DFT results

crystal, space group, functional, density [g/cm³], energy above competing phases [meV/atom], states at Fermi level [per eV per atom]
La₇Ir₅, "C2/m, #12", optB86b-vdW, 9.75, 36, 0.62